r²SCAN+rVV10 on r²SCAN geometries predicts that cleavage fracture on a (111) plane decorated with Hf_Co substitutional defects in CoSi2 [No. 225] (fluorite prototype, 2.05 Hf/nm² or 1 per 4 primitive cells in the plane, uncharged cell, cleavage between planes with d = 1.53 Å, Si outermost on both fracture surfaces) (remark: not checked against measurements) has a rigid ΔW_sep per Hf atom (doped minus pure crystal) of -0.84 eV, a maximum traction under rigid separation (estimated at the r2SCAN peak-traction opening) of 29.6 GPa and a peak traction change Δσ_max/σ_max,0 relative to the pure crystal (estimated at the r²SCAN peak opening) of -7.0 %.